rhenium cluster (n = 3) on a monolayer MoSe2 support, lowest heaped or upright form by r2SCAN+rVV10 -> shortest Re-Re distance in the cluster 2.27 Å, distance to the nearest surface Se atom 2.36 Å, Q_Bader of the cluster 0.72 e, net spin magnetization of the cluster by Hirshfeld partitioning 0.5 Bohr magnetons, binding energy of the cluster to the surface, relative to the free cluster in the same frozen geometry (positive if bound) 4.10 eV
3-atom rhenium nucleus on the clean ZrN(100) surface, lowest heaped or upright form by r2SCAN+rVV10 (remark: the program warned about an electronic state) -> shortest Re-Re distance in the cluster 2.32 Å, distance to the nearest surface N atom 2.04 Å, Q_Bader of the cluster -1.08 e, net spin magnetization of the cluster by Hirshfeld partitioning 3.3 Bohr magnetons, binding energy of the cluster to the surface, relative to the free cluster in the same frozen geometry (positive if bound) 8.62 eV
2-atom rhenium nucleus on the clean monoclinic HfO2(-111) surface, lowest heaped or upright form by r2SCAN+rVV10 (remark: the heaped form may be barely stable, or a saddle) -> shortest Re-Re distance in the cluster 2.13 Å, distance to the nearest surface O atom 2.05 Å, Q_Bader of the cluster 0.28 e, net spin magnetization of the cluster by Hirshfeld partitioning 1.9 Bohr magnetons, binding energy of the cluster to the surface, relative to the free cluster in the same frozen geometry (positive if bound) 3.26 eV
rhenium cluster (n = 2) on a monolayer MoS2 support, lowest flat-lying form by r2SCAN+rVV10 -> shortest Re-Re distance in the cluster 2.13 Å, distance to the nearest surface S atom 2.29 Å, Q_Bader of the cluster 0.76 e, net spin magnetization of the cluster by Hirshfeld partitioning 0.3 Bohr magnetons, binding energy of the cluster to the surface, relative to the free cluster in the same frozen geometry (positive if bound) 2.41 eV
5-atom rhenium nucleus on the clean AlN(10-10) surface, lowest heaped or upright form by r2SCAN+rVV10 -> shortest Re-Re distance in the cluster 2.26 Å, distance to the nearest surface N atom 2.17 Å, Q_Bader of the cluster 0.14 e, net spin magnetization of the cluster by Hirshfeld partitioning 0.1 Bohr magnetons, binding energy of the cluster to the surface, relative to the free cluster in the same frozen geometry (positive if bound) 9.51 eV